Calculated properties

LaAgO2 in Pnma, no. 62
functional: r2SCANh
cell volume per atom: 17 Å^3/atom

Ni(NH3)2Br2 in C2/m, no. 12
functional: r2SCAN+rVV10
magnetic moment: 0.0 μ_B/atom